YAgO2 (space group P2/m) was studied in r2SCAN meta-GGA, where its average distance from the O site to its 5 nearest neighbors equals 2.359 Å.